According to r2SCAN meta-GGA, TaRu2Be in Fm-3m has a mean Bader charge (Ta) of 1.33 e, a mean Bader charge (Ru) of -1.36 e and a mean Bader charge (Be) of 1.39 e.
According to r2SCAN meta-GGA, Cu2VHfGe4 in P4mm has a mean Bader charge (Hf) of 1.54 e, a mean Bader charge (V) of 1.01 e, a mean Bader charge (Cu) of -0.13 e and a mean Bader charge (Ge) of -0.58 e.
At the r2SCAN meta-GGA level, CoBa3C4 in C2/m shows a mean Bader charge (Ba) of 1.27 e, a mean Bader charge (Co) of -0.17 e and a mean Bader charge (C) of -0.91 e.
At the r2SCAN meta-GGA level, Pt2MnMg in I4/mmm shows a mean Bader charge (Mg) of 1.63 e, a mean Bader charge (Mn) of 0.93 e and a mean Bader charge (Pt) of -1.28 e.
At the r2SCAN meta-GGA level, Zn3Pt in Pmmn shows a mean Bader charge (Pt) of -1.14 e and a mean Bader charge (Zn) of 0.38 e.
At the r2SCAN meta-GGA level, Mn4VZr in R3m shows a mean Bader charge (Zr) of 1.30 e, a mean Bader charge (V) of 0.58 e and a mean Bader charge (Mn) of -0.47 e.
At the r2SCAN meta-GGA level, RbCaN3H6 in C2/c shows a mean Bader charge (Rb) of 0.84 e, a mean Bader charge (Ca) of 1.58 e, a mean Bader charge (N) of -1.37 e and a mean Bader charge (H) of 0.28 e.
At the r²SCAN+rVV10 level, Y6SbAs2Se3 in C2/m shows a mean Bader charge (Y) of 1.75 e, a mean Bader charge (Sb) of -1.81 e, a mean Bader charge (As) of -1.99 e and a mean Bader charge (Se) of -1.56 e.
According to r²SCAN+rVV10, ikaite (CaCO3·6H2O) has a mean Bader charge (Ca) of 1.67 e, a mean Bader charge (H) of 0.63 e, a mean Bader charge (C) of 2.36 e and a mean Bader charge (O) of -1.29 e.
At the r2SCAN meta-GGA level, CoMo2 in I4/mcm shows a mean Bader charge (Mo) of 0.37 e and a mean Bader charge (Co) of -0.74 e.
At the r2SCAN meta-GGA level, MgNiRhGa in F-43m shows a mean Bader charge (Mg) of 1.60 e, a mean Bader charge (Ni) of -0.54 e, a mean Bader charge (Rh) of -1.29 e and a mean Bader charge (Ga) of 0.23 e.
According to r2SCAN meta-GGA, In2Pt2Ba in I4/mmm has a mean Bader charge (Ba) of 1.33 e, a mean Bader charge (Pt) of -1.19 e and a mean Bader charge (In) of 0.53 e.
At the r2SCAN meta-GGA level, La3Ir3Sb4 in I-43d shows a mean Bader charge (La) of 1.54 e, a mean Bader charge (Ir) of -1.26 e and a mean Bader charge (Sb) of -0.21 e.
According to r²SCAN+U+rVV10, Fe2CoCsCl8 in P-1 has a mean Bader charge (Cs) of 0.89 e, a mean Bader charge (Co) of 1.29 e, a mean Bader charge (Fe) of 1.49 e and a mean Bader charge (Cl) of -0.64 e.
At the r2SCAN meta-GGA level, Pt2BaSi2 in C2/m shows a mean Bader charge (Ba) of 1.37 e, a mean Bader charge (Pt) of -1.39 e and a mean Bader charge (Si) of 0.71 e.
At the r2SCAN meta-GGA level, Pd2Ni2Ti3As4 in Pm shows a mean Bader charge (Ti) of 1.46 e, a mean Bader charge (Ni) of -0.13 e, a mean Bader charge (Pd) of -0.41 e and a mean Bader charge (As) of -0.82 e.
At the r2SCAN meta-GGA level, CoSbS in Pbca shows a mean Bader charge (Co) of 0.24 e, a mean Bader charge (Sb) of 0.48 e and a mean Bader charge (S) of -0.73 e.
According to r²SCAN+U+rVV10, CrCs2Br2Cl4 in Fmmm has a mean Bader charge (Cs) of 0.86 e, a mean Bader charge (Cr) of 1.63 e, a mean Bader charge (Br) of -0.41 e and a mean Bader charge (Cl) of -0.63 e.
At the r2SCAN meta-GGA level, Dy2GeO5 in C2/c shows a mean Bader charge (Dy) of 2.23 e, a mean Bader charge (Ge) of 2.44 e and a mean Bader charge (O) of -1.38 e.
According to r²SCAN+rVV10, TaEuNa5As4 in Cc has a mean Bader charge (Na) of 0.82 e, a mean Bader charge (Eu) of 1.34 e, a mean Bader charge (Ta) of 1.32 e and a mean Bader charge (As) of -1.69 e.
According to r²SCAN+rVV10, PaAgI6 in C2/m has a mean Bader charge (Ag) of 0.41 e, a mean Bader charge (Pa) of 2.13 e and a mean Bader charge (I) of -0.42 e.
At the r2SCAN meta-GGA level, ordered Cs0.5Li0.5PO3 in Fdd2 shows a mean Bader charge (Cs) of 0.92 e, a mean Bader charge (Li) of 0.91 e, a mean Bader charge (P) of 3.86 e and a mean Bader charge (O) of -1.59 e.
At the r2SCAN meta-GGA level, pyrochlore Sn2Tm2O7 shows a mean Bader charge (Tm) of 2.26 e, a mean Bader charge (Sn) of 2.58 e and a mean Bader charge (O) of -1.38 e.
At the r2SCAN meta-GGA level, CaBi2O6 in P42/mnm shows a mean Bader charge (Ca) of 1.62 e, a mean Bader charge (Bi) of 2.63 e and a mean Bader charge (O) of -1.15 e.